Simulation summary

With DFT (r2SCAN), we obtain for Si: silicon with 1 C, 1 N and 2 H added, and 1 Si removed, in charge state −1, structure 18ffca an energy relative to the starting structure of -0.66 eV.